DFT results

At the r²SCAN+rVV10 level, a Pca2_1 Hf0.5Zr0.5O2 (100) slab in vacuum (6 cation layers) (polar axis c, Hf and Zr in alternate planes, 1×2 cell, bare, doped with 1 Zn for Hf and 1 O vacancy per 51 Å² cell, dopants in the outermost cation layer at the face with the lower vacuum level before doping) (remark: not checked against measurements) shows a mean effective coordination number of Zn of 3.4, a mean bond length of Zn of 1.926 Å, a mean Bader charge of Zn of 1.27 e, a shortest distance from Zn to O vacancy of 2.73 Å and a mean change in the bond vectors far from the dopants of 0.02 Å.